We ran PBE0@PBE on a neutral As-on-Si antisite in Cs2SiAs2 (Ibam) (30-atom cell) and found that its computed gap between filled and empty levels is 1.021 eV, its net spin moment of the cell is 0.968 μB and its largest spin moment on one atom is 0.060 μB.
We ran DFT (LDA) on a (111) slab of β-MgPd3 (Pm-3m) (9.0 Å film) and found that its computed band gap is 0.00 eV.